crystal  space group  system  functional  remark  result
Ga4AlAs5  Cm  (010) surface, 4.0 Å film  DFT-LDA  doubtful: it includes the strain energy of another functional's geometry  surface energy γ 0.71 J/m²
KCuS  Pnma, no. 62  (0 0 1) face, 15.5 Å slab  PBEsol+D3  -  ionization potential 3.46 eV
Y₃Pt₂Ni  -  (110) film, approximately 12 Å thick, {110} in cubic notation, with cobalt replacing the outermost platinum  r²SCAN  -  E_vac − EF 3.31 eV
Cd7S6Se  R3m  As substituting for S (site 2 of 6), 1 in 18  r²SCAN  -  energy of substitution 2.57 eV
Au₃Cu  Pm-3m, no. 221  bismuth-for-gold substitution, 1 out of 24  r²SCAN  -  energy of substitution 1.06 eV
PdSnSe3  C2/m  neutral Sn vacancy, 30-atom cell  r²SCAN  doubtful  M_tot per cell 2 μ_B
HfTiNbN₃  P3m1, no. 156  sulfur-for-nitrogen substitution (next to 3 Hf and 3 Nb), 1 out of 27  r²SCAN+rVV10  doubtful: the result may have an error that comes from the set-up or the analysis  density of states within about 0.4 eV of the Fermi energy 0.390 states/eV per atom
TiTa2W2Mo4  C2/m  -  PET-MAD-S 1.6 (machine-learned potential)  -  frequency of the lowest Γ-point optical mode (negative values denote imaginary frequencies) 104.4 1/cm
CsCl-type PdCu  -  -  mBEEF  doubtful: the average over energy may be far from the value at the Fermi level itself, and can even change the other way  density of states within about 0.4 eV of the Fermi energy 1.063 states/eV per atom
ordered CaGa₁.₅Al₀.₅  Cm, no. 8  (0 1 0) face, 9.0 Å slab  PET-OMAD-S (machine-learned potential)  -  surface energy γ 0.89 J/m²
Ta₂W₂MoRu₅  P2/m, no. 10  neutral tantalum monovacancy, 30-atom supercell, elemental reference states  r²SCAN  -  ΔEf 1.78 eV
ordered YAl₀.₇₅Ga₀.₂₅O₃  P-1, no. 2  -  SCAN0  doubtful: it includes the strain energy of another functional's geometry  enthalpy of mixing ΔH_mix from the Pnma end members YGaO₃ and YAlO₃ 4.900 meV/atom
LaMnAl₁₁  P-1, no. 2  nickel-for-aluminum substitution (next to 10 Al), 1 out of 22  HSE  -  density of states within about 0.4 eV of the Fermi energy 0.332 states/eV per atom
ZrSnS₄  Imma, no. 74  (1 1 0) face, 7.7 Å slab  r²SCAN  -  mean nearest-neighbour distance 2.443 Å; slab thickness between the outermost nuclei 5.950 Å; minimum interatomic distance 2.395 Å
ordered Mg₀.₄Cd₀.₆S₀.₈Te₀.₂  I-4m2, no. 119  copper-for-magnesium substitution, 25% Cu substitution  SCAN+rVV10  -  M_tot per cell 1.001 μ_B; largest local spin magnetic moment μ_spin 0.365 μ_B
Sc₃RhCo₂  P4/mmm, no. 123  (1 0 1) face, 5.9 Å slab  HSE  -  largest local spin magnetic moment μ_spin 1.604 μ_B
YScIn2N4  Cmmm  O substituting for N (next to 4 In, 1 Sc and 1 Y), 1 in 16  HSE  -  calculated widest gap in the density of states around EF 0.657 eV; calculated highest occupied to lowest unoccupied eigenvalue gap 0.000 eV
Zr₂SnPtSe₈  P3m1, no. 156  neutral oxygen at an interstitial site, 36-atom supercell, elemental reference states  r²SCAN+D3(BJ)  -  ΔEf -1.66 eV
TaTi₂Sn₂Se₁₀  C2/m, no. 12  -  r²SCAN+D3(BJ)  -  density of states within about 0.4 eV of the Fermi energy 0.294 states/eV per atom
LaPd₂Ga  R-3m, no. 166  (10-10) face, 7.6 Å slab  rev-vdW-DF2  -  density of states within about 0.2 eV of the Fermi energy 0.666 states/eV per atom
In₂Sb₄Te₉  Cm, no. 8  -  r²SCAN+D3(BJ)  -  calculated smallest direct gap 0.517 eV
ZrTi₄VN₆  P1, no. 1  neutral vanadium antisite on the titanium site (site 2 of 4), calculated in a cell of 36 atoms  mBEEF  -  density of states within about 0.4 eV of the Fermi energy 0.408 states/eV per atom
CrAl₄  I4/m, no. 87  (1 0 1) face, 12.1 Å slab  GGA-PBEsol  -  surface energy γ 1.60 J/m²
ordered Cd₀.₄Zn₀.₆Te₀.₃S₀.₁Se₀.₆  Pm, no. 6  -  Stillinger-Weber (force field)  -  atomic volume 26.0 Å^3/atom
Rh₅Ge₇  I4mm, no. 107  neutral germanium antisite on the rhodium site (5-fold site), calculated in a cell of 36 atoms  r²SCAN  -  mean radial displacement of the defect's first coordination shell (positive outward) 0.202 Å; greatest distance moved by any host atom 0.274 Å
Hf₂CoCu₃Al₂  P3m1, no. 156  neutral copper monovacancy (next to 3 Al, 1 Co, 3 Cu and 4 Hf), calculated in a cell of 32 atoms  HSE  -  density of states within about 0.4 eV of the Fermi energy 0.418 states/eV per atom
HfMnAu₄  P4/mmm, no. 123  -  BLYP  -  calculated band gap 0.00 eV
MgTaRuCo  F-43m, no. 216  -  r²SCAN  -  unit-cell edge length a 6.105 Å
MnRuIrGe  F-43m  -  GGA-PBEsol  -  net magnetization 1.00 μB per atom
SrScCuTe₃  P2₁/m, no. 11  (0 1 0) face, 6.3 Å slab  r²SCAN+rVV10  -  CBM depth below vacuum 3.77 eV
Sr3Au4Al2  C2/m  Pt substituting for Au (3-fold site), 1 in 12  GGA-PBEsol  -  density of states within about 0.4 eV of the Fermi energy 0.554 states/eV per atom
TlInSe  C2/m, no. 12  (1 0 0) face, 5.4 Å slab  PET-OMat-S (machine-learned potential)  -  surface energy γ 0.11 J/m²